Simulation summary

DD-r²SCAN + one-dimensional multiphonon theory with HSE06 coupling gives a V_Si-O_i pair in 4H-SiC (at the k site of the Si sublattice, magnetization 1 μB (charge state -1) and 0 μB (charge state -2), metastable geometry in charge state -1) (remark: the same atoms are lower as another defect; such values missed their lab check badly, and real capture can be far faster) a direct multiphonon capture cross-section at 300 K (electron capture at charge -1) of 2.1e-17 cm².

r²SCAN+rVV10 predicts that the band of the bend of SiH bonded to two Ge and Si (the higher in wavenumber of 2 such; one mode per cell) at the reacting site before the step Cl* + H* → HCl(g) (at neighbouring atoms of two dimers in one row (Si-Cl and Si-H)) on otherwise clean Si0.25Ge0.75(001)-2×1 (lateral cell size 2.5 nm²) (remark: not checked against measurements) has an infrared intensity (per cell, field normal to the surface) of 0.0 km/mol.

PBE0-D3(BJ)//ωB97X-D3(BJ) gives the gas-phase protolysis IrF5I + HI → IrF4I2 + HF (remark: the same calculation in ωB97M-V missed its lab check on transition metals' reaction enthalpies; a species has a lower, rearranged form; strong spin-orbit coupling is left out) a reaction enthalpy at 298 K of -99.1 kJ/mol.

r²SCAN+rVV10 predicts that initially bare RuAl(110), after adsorbing 8.0 N per nm² (1.00 nm² cell) (remark: a rebuilt layer, which a real surface needn't reach; r2SCAN+rVV10's magnetism here may be an artefact; this method missed its lab check on level shifts) has a work function of 4.74 eV and a change in work function from the unmodified surface of -0.09 eV.

r²SCAN+rVV10 with HSE06 band edges gives a Cl_i center in antimonselite (Sb2Se3) (remark: a lower state may be missing; the guest may have taken a host atom's site; a further charge may be stable) a highest stable charge of 3 e.

LAK on r²SCAN geometries gives an In atom (with a share of the trapped electrons; neighbours O at 2.04, 2.10, 2.12, 2.24 and 2.37 Å; nearest metal Ga at 3.12 Å; 2.25 Å from the defect) at an O vacancy (charge 0; the missing O was bonded to 2 In and 2 Ga; nearest metals Ga at 1.7 Å, In at 2.3 Å, Ga at 2.4 Å, In at 2.5 Å and Ga at 3.5 Å) in indium gallium oxide (amorphous, 3 In per 1 Ga) (remark: such values missed their lab check, which had only other elements; a learned potential made the glass; the structure isn't a minimum in HSE06; it may ionize in a larger cell) a quadrupole coupling C_Q of ¹¹⁵In of -291 MHz and a field-gradient asymmetry η of 0.37.

HSE06 on r²SCAN geometries predicts that cleavage through a sheet of interstitial H in the (10-10) plane of GaN (P63mc) (hexagonal wurtzite, hydrogen sheet concentration 3.02 atoms per nm² or 1 for every 2 primitive 2D cells, uncharged cell, split between atomic planes spaced 1.84 Å, each surface exposing both Ga and N) (remark: not checked against measurements) has a change in the relaxed work of separation per H atom (its segregation energy from the crystal to the new surface, negative if it embrittles) of -3.65 eV, a relative change in the relaxed work of separation (from the pure crystal's) of -49.2 % and a relaxed work of separation (both faces together) of 1.821 J/m².

B3LYP-D4/C-PCM with no outer waters gives the aqueous [Cu(C6H8N3O2)(H2O)4]⁺ ion (octahedral, doublet, ligand bound by 1 amine N and 1 ring N, protonated at ring N; ligand, in any protonation state: L-histidinate) a bond length from Cu to the ligand's ring N of 1.978 Å, a bond length from Cu to the ligand's amine N of 2.034 Å, a shortest bond length from Cu to water of 2.076 Å and a longest bond length from Cu to water of 2.432 Å.

PBEsol on HSE06 geometries predicts that a Zr_Al center in w-AlN (charge 0, spin 1/2, about Cs symmetry, nucleus: N with 3 Al at 1.87 Å and 1 Zr at 2.22 Å, 2.22 Å from the atom with the most spin) has an isotropic ¹⁴N hyperfine coupling a of -2.65 MHz, an axial ¹⁴N hyperfine coupling b (A∥ = a + 2b) of 1.43 MHz, a quadrupole coupling eQVzz/h of ¹⁴N of 0.41 MHz and a net spin on the atom (in its Voronoi cell) of 0.053 electrons.

rev-vdW-DF2 on r²SCAN+rVV10 geometries predicts that the reaction Si-O + NH3 → Si-NH2 + H-O of one molecule with one Si-O bond in La2Si2O7 in non-crystalline form (arithmetic mean across 2 typical bonds) (remark: barely checked against measurements; a learned potential made the glass; probably about 0.2 eV too low, to judge by coupled cluster on molecules; the search is unsure in glasses with a metal; at some sites the attacked bond doesn't fully break; a higher saddle may lie on the way; at some sites it includes a lasting rearrangement of the glass) has a transition-state energy (relative to the free gas and the empty glass) of 2.16 eV.

LAK on r²SCAN geometries gives an O atom (bonded to 1 In and 2 Ga; 2.65 Å from the defect) at interstitial H (charge -1; as a hydroxyl; nearest metals Zn at 2.6 Å, Ga at 2.7 Å, In at 2.7 Å, In at 2.7 Å and Zn at 3.1 Å) in amorphous In-Ga-Zn oxide (In:Ga:Zn = 2:1:1) (remark: such values missed their lab check; a learned potential made the glass; it may ionize in a larger cell; metals trap two of the electrons, and in HSE06 such forms are almost never as stable as charge +1) a quadrupole coupling C_Q of ¹⁷O of 5.49 MHz.

PBEsol on HSE06 geometries gives a Mg_C-V_C pair in C (Fd-3m) (charge -1, spin 3/2, about C2h symmetry, nucleus: Mg with 6 C at 2.06 to 2.09 Å, part of the defect, 2.08 Å from the atom with the most spin) (remark: the ground state is unsure; not a gapped ground state in this method) a quadrupole coupling eQVzz/h of ²⁵Mg of 23.0 MHz and a net spin on the atom (in its Voronoi cell) of 0.128 electrons.

PBEsol on rescaled RPBE geometries gives S_i diffusion in Co (P63/mmc) (FM) (remark: not checked against measurements) a migration barrier for diffusion within the (001) plane (without zero-point energy) of 0.54 eV and a migration barrier for diffusion within the (001) plane (with zero-point energy from RPBE) of 0.52 eV.

r²SCAN+rVV10 gives a slab model of the monoclinic Hf0.5Zr0.5O2 (001) surface (P21/c, free-standing, 6 cation layers) (Hf and Zr planes in alternation, 2×1 cell, bare slab, 2 Dy substituted for Hf and 1 O vacancy per 53 Å² cell, dopants in the next-to-surface cation layer of the pre-doping lower-vacuum-level face) (remark: not checked against measurements) a mean change on doping in the bond vectors of cation layer 1 (counted from the face with the higher vacuum level before doping) of 0.04 Å, a mean change on doping in the bond vectors of cation layer 2 (counted from the face with the higher vacuum level before doping) of 0.05 Å, a mean change on doping in the bond vectors of cation layer 3 (counted from the face with the higher vacuum level before doping) of 0.09 Å, a mean change on doping in the bond vectors of cation layer 4 (counted from the face with the higher vacuum level before doping) of 0.20 Å, a mean change on doping in the bond vectors of cation layer 5 (counted from the face with the higher vacuum level before doping) of 0.60 Å and a mean change on doping in the bond vectors of cation layer 6 (counted from the face with the higher vacuum level before doping) of 0.78 Å.

RPBE//rev-vdW-DF2 predicts that the reaction Ir(EtCp)(chd)* → Ir(cyclo[CH2CHCHCHCHCH])(EtCp)* + H* on Ir(111) precovered with 3.7 NH per nm² (1.61 nm² cell, chd: 1,3-cyclohexadiene) (remark: the layer has a lower arrangement that the search missed; the search may have missed a lower arrangement of the layer; the reactant is unbound in this method, so this means little) has an activation barrier from the adsorbed reactant of 1.29 eV.

HSE06-D3//r²SCAN+rVV10 predicts that SiH3 adsorbed on Si(111), with one H on each top Si atom (coverage 0.87 per nm², intact) (remark: not checked against measurements; at best metastable, as a reacted form is lower in r2SCAN+rVV10) has an adsorption energy (negative if bound) of -0.37 eV.